Simulation summary

[DFT (r2SCAN)] ScAl₂N₃ (space group Cmc2₁, no. 36), (0 1 0) surface: surface energy σ = 2.03 J/m2
[our DFT code (r2SCAN)] AlSb, doped with 10^20.4 cm⁻³ Be, grown at 850 °C with anion share 1: log10 p (cm^-3) = 20.39, EA − EV = 0.0293 eV, supersaturation Δμ = 0.0583 eV
[DFT (PBE)] YPb₃ (space group Pm-3m, no. 221): mass density = 10.04 g/cm3, ΔE vs. competing phases = 4 meV/atom, cohesive energy of the solid = 3.55 eV per atom, Fermi-level density of states = 0.70 per eV per atom
[DFT (r2SCAN)] InHf₂SbO₈ (space group C2/c, no. 15): volume per atom = 12.2 A^3/atom
[VASP (PBEsol with hybrid band edges)] aluminum-doped 4H-SiC with a doping concentration of 10^20.15 cm⁻³, annealed at 1400 °C after growth at 1400 °C, an anion share of 1 and a hydrogen pressure of 10^−1 bar (remark: hydrogen from H2 or its compound with the anion, whichever gives it the lower chemical potential): log10 p (cm^-3) = 17.05, log10 of the compensating charge density in cm⁻³ = 18.74, supersaturation Δμ = 0.594 eV
[r2SCAN+rVV10] dolomite-type BaTi(BO₃)₂ (space group R-3, no. 148): electron DOS mass = 4.97 mₑ, electron effective mass in the lightest direction = 1.67 mₑ, energy of the next band above the CBM at the same k-point, relative to the CBM = 0.31 eV, m*_DOS,h = 3.74 mₑ, lowest hole effective mass in any crystal direction = 1.60 mₑ, energy separation to the next band at the valence band maximum = 0.38 eV
[r2SCAN+rVV10] LiCuIn₂Se₄ (space group I-4, no. 82): mass density = 5.13 g/cm3, ΔE vs. competing phases = 5 meV/atom, cohesive energy of the solid = 3.51 eV per atom
[r2SCAN+rVV10] LiMgCl₃ (space group R-3, no. 148): volume per atom = 19.7 A^3/atom
[r2SCAN+rVV10] EuCd₂Sb₂ (space group P-3m1, no. 164): degree of elongation of the equilibrium particle shape = 1, Wulff shape flatness = 1.04, weighted surface energy γ̄ (Wulff shape) = 0.51 J/m2, formation energy ΔEf for a 5 nm crystallite = -0.490 eV per atom, {0001} Wulff area fraction = 15 %
[DFT (PBE)] CsCl-type LaAg, (2 1 1) surface: electron work function = 2.89 eV
[DFT (r2SCAN)] Pd₄P (space group Cmmm, no. 65), (0 1 0) surface: surface energy σ = 1.36 J/m2
[DFT (r2SCAN)] Cu₂RhIrO₄ (space group R-3m, no. 166): net spin moment = 0.00 μB/atom
[PET-MAD] AlB (space group P-3m1, no. 164), (0001) surface: ETS for H₂ dissociation (relaxed and evaluated with an ML potential) = 0.91 eV, co-adsorption energy of neighbouring H₂ fragments from a machine-learning interatomic potential at its own optimised geometries = 0.27 eV
[DFT (r2SCAN)] Co2Rh4AsP2 (space group I4mm): net spin moment = 0.00 μB/atom
[r2SCAN+rVV10] CaYCuI₆ (space group C2, no. 5): net spin moment = 0.00 μB/atom
[DFT (r2SCAN)] TiCoGa₅ (space group P4/nmm, no. 129): E_f = -0.28 eV per atom
[r2SCAN+rVV10] KSi₂(NH)(NH₂)N₂ (space group P2₁, no. 4): net spin moment = 0.00 μB/atom
[r2SCAN+rVV10] CaCuSb (space group P63/mmc), (10-12) surface: surface energy σ = 0.93 J/m2
[DFT (r2SCAN)] LaSmThAl6 (space group P-6m2): E_f = -0.50 eV per atom
[r2SCAN+rVV10] PtTe (space group R-3m, no. 166), (0001) surface: surface energy σ = 0.32 J/m2
[r2SCAN+rVV10] P-AuBr: net spin moment = 0.00 μB/atom
[r2SCAN+rVV10] Cd₂Br₃ (space group P-3m1, no. 164), (0001) surface: IP = 6.36 eV
[DFT (r2SCAN)] Zr₅Te₄ (space group I4/m, no. 87): mass density = 7.01 g/cm3, ΔE vs. competing phases = -21 meV/atom, cohesive energy of the solid = 5.13 eV per atom, Fermi-level density of states = 0.62 per eV per atom
[our DFT code (r2SCAN)] CuGaSe₂ (dopant: P, doping density: 10^16/cm³, growth: 950 °C at anion share 0.5 and Cu share 1): EA − EV = 0.0408 eV, supersaturation Δμ = -0.713 eV
[hybrid DFT (HSE06)] RbSiHS (space group P2₁/m, no. 11): computed Eg = 1.96 eV
[DFT (r2SCAN)] Ag₃Mg₂TaO₆ (space group C2/m, no. 12): net spin moment = 0.00 μB/atom
[DFT (r2SCAN)] SrLaAlO₄ (space group Cmcm, no. 63): r2SCAN electronic dielectric constant = 4.03; vs lab value: SrLaAlO4 (tetragonal, I4/mmm): electronic permittivity = 4.2 (along c, infrared reflectance)
[DFT (PBE)] C15 NaPt2 (space group Fd-3m): computed Eg = 0.00 eV
[DFT (r2SCAN)] BaNb₂O₃N (space group Pmm2, no. 25), (0 1 0) surface, another cut: surface energy σ = 1.60 J/m2
[DFT (r2SCAN)] YPaO₄ (space group P4/mmm, no. 123): E_f = -4.02 eV per atom
[TASK] Be₃Te₂I₂ (space group I-42d, no. 122): computed Eg = 3.93 eV
[DFT (r2SCAN)] CsLi3Pt6 (space group P-31m): volume per atom = 19.6 A^3/atom